First-principles data

hydroxylated wz-ZnO(0001) (5.6 μ-OH nm⁻²), surface Zn atom (bonded to 4 O, and to O of the adsorbate; 1.1 Å below the adsorbate-free surface's top heavy atom) beside the adsorbed product of the step OH* + H2O2 → OOH* + H2O, coverage 0.92 per nm² | r2SCAN on r2SCAN+rVV10 geometries (remark: the slab has an unscreened polarization field; the product may have lower forms) | Bader charge of Zn (ground state) 1.33 e | Bader charge of Zn (with the core hole, counting its charge) 1.89 e